Computed values

Within PBEsol+D3(BJ), the (10-10) surface of CaC6 (R-3m) (6.2 Å film) (remark: doubtful) is found to have a density of states within about 0.2 eV of the Fermi energy of 0.264 states/eV per atom.
ScSi (Pnma) was studied in hybrid DFT (HSE06), where its density of states within about 0.2 eV of the Fermi energy equals 0.363 states/eV per atom.
Within DFT (r2SCAN), ThAu$_{2}$Si$_{2}$ (I4/mmm) is found to have a density of states within about 0.2 eV of the Fermi energy of 0.280 states/eV per atom.
A two-dimensional crystal of 1T'-WTe$_{2}$ (P2$_{1}$/m) (number of layers: 1) was studied in rVV10, where its density of states within about 0.2 eV of the Fermi energy equals 0.170 states/eV per atom.
Within hybrid DFT (HSE06), the V$_{8}$Cr(100) surface (I4/mmm) (13.3 Å slab) is found to have a density of states within about 0.2 eV of the Fermi energy of 0.784 states/eV per atom.
W$_{3}$MoC$_{4}$ (Imm2) was studied in DFT (r2SCAN), where its density of states within about 0.2 eV of the Fermi energy equals 0.150 states/eV per atom.
Ti$_{4}$TaRu (C2/m) was studied in hybrid DFT (HSE06), where its density of states within about 0.2 eV of the Fermi energy equals 0.728 states/eV per atom.
Within DFT-PBEsol, the ScTi$_{4}$Rh$_{5}$(101) surface (P4/mmm) (11.7 Å slab) is found to have a density of states within about 0.2 eV of the Fermi energy of 0.860 states/eV per atom.
Within hybrid DFT (HSE06), a (001) slab of Mg$_{2}$Sc$_{2}$Zr (film thickness ~11 Å, plane indexed on the ordered lattice) is found to have a density of states within about 0.2 eV of the Fermi energy of 0.641 states/eV per atom.
Within r2SCAN+rVV10, the Zr$_{4}$Al(001) surface (I4/m) (6.4 Å slab) is found to have a density of states within about 0.2 eV of the Fermi energy of 1.082 states/eV per atom.
PdTl$_{2}$ (I4/mcm) was studied in r2SCAN+SOC, where its density of states within about 0.2 eV of the Fermi energy equals 0.419 states/eV per atom.
the Zr$_{2}$VN$_{2}$(100) surface (C2/m) (9.0 Å slab) was studied in DFT (r2SCAN), where its density of states within about 0.2 eV of the Fermi energy equals 0.342 states/eV per atom and its degree of spin polarisation around E$_{F}$ equals 12.35 %.